First-principles data

1. Co3Ga4 (R-3m), (0001) surface, 6.4 Å film: v2-sregTM density of states within about 0.2 eV of the Fermi level 0.640 states/eV per atom
2. Mo5Pt4 (I4/mmm), neutral Mo vacancy (next to 6 Mo and 6 Pt), 27-atom cell: DFT (r2SCAN) density of states within about 0.4 eV of the Fermi level 0.839 states/eV per atom
3. Pt3Te8 (R-3): DFT (r2SCAN) density of states within about 0.4 eV of the Fermi level 0.459 states/eV per atom
4. (100) Ti4CrGa3 surface (I4/mmm), 6.4 Å film: DFT (r2SCAN) work function 4.5 eV
5. SrMgAg2Zn2 (P-3m1): DFT (PBEsol) energy of formation -0.2 eV per atom
6. CaYPd6 (P4/mmm), neutral Ca vacancy, 32-atom cell: hybrid DFT (HSE06) density of states within about 0.4 eV of the Fermi level 0.410 states/eV per atom
7. mitrofanovite Pt3Te4 (R-3m), Sc substituting for Pt (next to 3 Pt and 3 Te), 1 in 12: r2SCAN+SOC density of states within about 0.4 eV of the Fermi level 0.384 states/eV per atom
8. CaNb6Sn6 (P6/mmm), Bi incorporated on the Sn sublattice (site 2 of 3), 1 in 18: rev-vdW-DF2 density of states within about 0.4 eV of the Fermi level 0.516 states/eV per atom
9. Ba2Au3Si (Pmm2): r2SCAN+SOC density of states within about 0.4 eV of the Fermi level 0.518 states/eV per atom
10. Ba4As2Se (Fd-3m): PBEsol+D3(BJ) volume 42 Å³ per atom
11. Cr2Rh5 (C2/c), (001) surface, 10.1 Å film: DFT (r2SCAN) (remark: doubtful) surface energy 2.0 J/m²
12. BeCdSe2 (Pna21): hybrid DFT (HSE06) volume 22 Å³ per atom
13. Ba3HfSn2O9 (P-3m1): SevenNet-0+D3(BJ) (machine-learned potential) energy of formation -2.8 eV per atom
14. (010) CoCuInBi surface (Pmc2_1), 5.5 Å film: hybrid DFT (HSE06) (remark: doubtful) spin polarisation near the Fermi level 20.94 %
15. MgTaVO6 (Cm): PBEsol+U volume 12 Å³ per atom
16. lanthanum(III) selenide (La2Se3) (P2_1/m), (100)-oriented surface, 8.2 Å film: hybrid DFT (HSE06) surface energy 0.4 J/m²
17. CaV2O6 (C2/c), (010) surface, 9.8 Å film: hybrid DFT (HSE06) electron affinity 4.1 eV
18. TaNb3Au8 (Immm): DFT (r2SCAN) computed band gap 0.0 eV
19. Au3Al2 (R-3m), neutral Au vacancy (12-fold site), 35-atom cell: SOGGA density of states within about 0.4 eV of the Fermi level 0.330 states/eV per atom
20. HfGe2SiO8 (Pm), neutral Si vacancy, 48-atom cell: N12 (remark: doubtful: the moment doesn't fit the electron count, so bands are partly filled on this k-mesh) net spin moment of the cell 2.261 μB, largest spin moment on one atom 0.600 μB
21. YNi3AuB (P-31m): hybrid DFT (HSE06) density of states within about 0.4 eV of the Fermi level 0.334 states/eV per atom
22. PtPd2Ag3 (P-3m1), Cu incorporated on the Pd sublattice (next to 6 Ag and 6 Pd), 8.33% Cu: hybrid DFT (HSE06) (remark: doubtful) density of states within about 0.4 eV of the Fermi level 0.392 states/eV per atom
23. La8P3NTe4 (R-3m): DFT (r2SCAN) lattice constant a 8.577 Å, lattice constant c 22.27 Å
24. PtNi5GeSi5 (Pm), neutral Ni vacancy (site 1 of 5), 24-atom cell: hybrid DFT (HSE06) density of states within about 0.4 eV of the Fermi level 0.215 states/eV per atom